Calculated properties

Q: What does rev-vdW-DF2 give for the bond-breaking step HCHO* → HCO* + hydrogen adatom on ruthenium (0001) with a preadsorbed CH₂CHCHCH₂ density of 2.0 nm⁻² (1.02 nm² surface supercell) (remark: this method missed its lab check on clean surfaces' barriers)?
A: The activation energy (Ea) relative to the adsorbed reactant state is 0.22 eV and the ETS(covered) − ETS(clean), both relative to the gas phase is -0.01 eV.

Task: estimate the rev-vdW-DF2 result for the surface reaction WCl₆(a) → WCl₅(a) + Cl(a) on the Si termination of tetragonal WSi₂(112) in the presence of 6.4 preadsorbed Cl atoms per nm² (1.24 nm² surface supercell) (remark: this method missed its lab check on clean surfaces' barriers; the surface itself rearranges; it may split as it lands; a ligand has nearly left the adsorbed molecule; the layer has a lower arrangement that the search missed; the barrier may be too high, as the path starts above the reactants' lowest state; the layer rearranges into a higher form than its reference, and a lower one may exist; may include a further rebuilding of the surface).
Answer: activation energy (Ea) relative to the adsorbed reactant state 0.36 eV

Q: What does optB88-vdW//rev-vdW-DF2 give for the reaction Ir(MeCp)(cod)* → Ir(cyclo[CCH2CH2CHCHCH2CH2CH])(MeCp)* + H* on Ir(100) (cod: 1,5-cyclooctadiene) (remark: the same calculation in rev-vdW-DF2 missed its lab check)?
A: The activation energy (Ea) relative to the adsorbed reactant state is 0.67 eV and the ETS relative to the gas-phase reactant is -1.05 eV.

Task: estimate the rev-vdW-DF2 result for the reaction C2H6* → 2 CH3* on Mo/Si-terminated tetragonal MoSi2(110) (remark: this method missed its lab check).
Answer: activation energy (Ea) relative to the adsorbed reactant state 2.59 eV and ETS relative to the gas-phase reactant 2.23 eV